Within RPBE, HfWZr2S8 (space group C2/m) is found to have a DOS within ~0.4 eV of E<sub>F</sub> of 0.377 states/eV per atom.

NbSi<sub>6</sub>C<sub>7</sub> (space group R3m) (biaxial ε<sub>∥</sub> = +1%, (0001) plane) was studied in DFT (PBE), where its DOS within ~0.4 eV of E<sub>F</sub> equals 0.173 states/eV per atom, its strain energy E<sub>s</sub> equals 3.493 meV/atom and its mean in-plane stress (negative in compression) equals 4.947 GPa.